Computed values

crystal	system	theory	remark	transition-state energy (relative to the separated reactants) [eV]	activation barrier (from the adsorbed state) [eV]	shift of the transition-state energy by the inhibitor (inhibited less uninhibited surface, each at its best site) [eV]	reaction energy (from the separated reactants to the adsorbed products) [eV]	reaction energy (from the separated reactants to the separated products) [eV]
amorphous SiO₂ with 4.1 OH per 100 Å² of surface	reaction O-H* + Hf(MeCp)2Me(OMe) → O-Hf(MeCp)2(OMe)* + CH4 (Hf(MeCp)2Me(OMe) = methoxo(methyl)bis(methylcyclopentadienyl)hafnium) at a full inhibitor layer of bis(dimethylamino)dimethylsilane (bound by SiMe2(NMe2)2 + H* → SiC4H12N* + C2H7N; 2.1 per nm²), cell footprint 1.45 nm²	HSE06-D3(BJ)//r2SCAN+rVV10	not checked against measurements; one patch of a glass that a learned potential made; the slab has a lower form	0.62	1.64	1.42	-0.08	-0.92